First-principles data

copper tantalum oxide CuTaO3 (C2/m), (110) facet by r2SCAN+U → ionization potential 5.53 eV
osmium iridium aluminum silicide OsIrAlSi3 (Aea2), (100) facet by r²SCAN → ionization potential 4.25 eV